DFT results

## K2O3Ti [Cmcm], substitutional Cl on the O site, 4c site (0, 0.84, 0.25), most favorable growth conditions for this defect
r²SCAN with HSE06 band edges results
formation energy with Fermi level in mid gap: 0.74 eV